DFT results

With r2SCAN+rVV10, we obtain for perovskite SrTiO3 with 3 Nd for Sr and 3 Al for Ti in 8 formula units (one quasi-random cell, stress-free) (remark: not checked against measurements) an E − 0.625 E(perovskite SrTiO₃) − 0.375 E(perovskite NdAlO₃) of 79.8 meV per formula unit.